DFT results

Ba2InGaO5 (space group Imma), (130) surface, ending in half a plane of Ga over O by r²SCAN => surface energy σ 1.39 J/m2
monoclinic Ag3VO4(31-2) slab, O termination above 2 O, from the bulk band edges by r²SCAN => EA 4.39 eV
AgInW2O8(110) slab (space group P2/c, #13), O termination above O, WO, In and O, from the bulk band edges by HSE06 => valence band maximum below the vacuum level 8.01 eV
anti-Ruddlesden-Popper Sr4P2O(101) slab, SrO termination above Sr and, on the other side, Sr termination above P by r2SCAN+rVV10 => mean surface energy γ 0.75 J/m2, bulk CBM minus lowest unoccupied surface-state energy 0.39 eV, average isotropic surface stress (positive = tensile) 0.5 N/m
Sr3In2O6 (space group I4/mmm), (001) surface, ending in O over Sr, from the bulk band edges by HSE06 => valence band maximum below the vacuum level 5.18 eV
MgGe2O5 (space group P-1, #2), vacancy-mediated Mg self-diffusion, ion charge: 2, path: the easiest by HSE06 on a learned potential's paths => migration energy barrier 2.51 eV
Ca2ZnN2 (space group I4/mmm, #139), Zn-on-Ca antisite defect, in the growth that favours it most by r2SCAN with HSE06 band edges => formation energy at the VBM for charge state +2 2.89 eV, formation energy at the VBM for charge state 0 2.05 eV, formation energy at the VBM for charge state -2 5.96 eV
ZrTiO4 (space group P2/c, #13), Nb-for-Zr substitution by HSE06 (remark: further charges may be stable) => trap level Et − Ev (+1/0) 3.34 eV, trap depth Ec − Et (+1/0) 1.41 eV
Ag2InGaTe4(001) slab (space group I-4, #82), a half layer of Te termination above AgGa, from the bulk band edges by r2SCAN+rVV10 => valence band maximum below the vacuum level 4.87 eV
rhombohedral AgBiSe2 (space group R-3m), (10-14) surface, ending in AgBiSe2 over AgBiSe2 by r²SCAN => surface energy σ 0.31 J/m2
Sr2PO3N (space group Pnma, #62), Li-for-Sr substitution, site 4c at 0.16 0.25 0.58 by r2SCAN with HSE06 band edges (remark: further charges may be stable) => trap level Et − Ev (0/-1) 1.27 eV, trap depth Ec − Et (0/-1) 3.98 eV
AlTaO4 (space group I4_1md, #109), O vacancy, site 8b at 0 0.2 0.25 by r2SCAN with HSE06 band edges (remark: further charges may be stable) => number of unpaired electrons in the +2 charge state 0.00, number of unpaired electrons in the +1 charge state 1, number of unpaired electrons in the 0 charge state 0.00